Computed values

Crystal, Symmetry, Case, Functional, Result
Sr3MgIn, Cmcm, "(001) surface, 5.8 Å film", LDA, calculated bandgap energy 0.00 eV
V13Cr3 intermetallic, "Amm2, #38", "Vac(V)[0] (site 5 of 7), 32-site supercell, μ_Cr at the Cr-rich limit", r2SCAN+rVV10, E_form 3.21 eV